C15H8Cl5NO [P-1, #2] | r2SCAN+rVV10 | electron mass (at 2° from [110]) 2.9 m_e | electron mass (at 6° from [1−10]) 7.1 m_e
Na3Ta3WN8 [R-3m] | DFT-r2SCAN | electron mass (in the ab plane) 0.61 m_e | electron mass (along c) 2.2 m_e
RbCuThSe3 [Cmcm, #63] | r2SCAN+rVV10 | electron mass (along a) 0.58 m_e | electron mass (along b) 1.2 m_e | electron mass (along c) 1.7 m_e
C14H16O3 [P2_1/m, #11] | r2SCAN+rVV10 | electron mass (along b) 7.3 m_e | electron mass (at 26° from a) 14 m_e | electron mass (at 7° from [101]) 22 m_e
Cs4AuIBr2 [P2/m, #10] | r2SCAN+rVV10 | electron mass (along b) 0.60 m_e | electron mass (along [101]) 0.63 m_e | electron mass (along [10−1]) 2.3 m_e
RbPbPO4 [P2_1/m, #11] | DFT-r2SCAN | electron mass (along a) 0.51 m_e | electron mass (along b) 0.64 m_e
Li3TcO4 [Pmmn, #59] | DFT-r2SCAN | electron mass (along a) 1.0 m_e | electron mass (along b) 8.0 m_e | electron mass (along c) 37 m_e
Ba4Ti2IrO10 [Cmce] | DFT-r2SCAN | electron mass (along c) 12 m_e | electron mass (along b) 37 m_e
BaCu(CO3)F2 [Pbcm, #57] | DFT-r2SCAN | electron mass (along b) 3.7 m_e | electron mass (along c) 22 m_e
Ca3BiP [P4/mbm, #127] | r2SCAN+rVV10 | electron mass (in the ab plane) 0.38 m_e | electron mass (along c) 0.14 m_e
SrSiN2 [P2_1/c, #14] | DFT-r2SCAN | electron mass (at 2° from the normal to the bc plane) 0.34 m_e | electron mass (at 2° from c) 0.55 m_e | electron mass (along b) 0.59 m_e
K3AgNi2F9 [C2/m, #12] | r2SCAN+U | electron mass (along b) 0.94 m_e | electron mass (normal to the ab plane) 1.3 m_e | electron mass (along a) 9.9 m_e
BiIrBr6 [C2, #5] | r2SCAN+rVV10 | electron mass (at 9° from [101]) 0.74 m_e | electron mass (along b) 2.7 m_e | electron mass (at 7° from [10−1]) 3.5 m_e
Fr2SeO3 [P-3m1, #164] | r2SCAN+rVV10 | electron mass (in the ab plane) 2.3 m_e | electron mass (along c) 3.2 m_e
TlMgUBr6 [P-31c, #163] | r2SCAN+U | electron mass (in the ab plane) 1.1 m_e | electron mass (along c) 3.1 m_e
alpha-HfNI | r2SCAN+rVV10 | electron mass (along b) 0.29 m_e | electron mass (along a) 0.31 m_e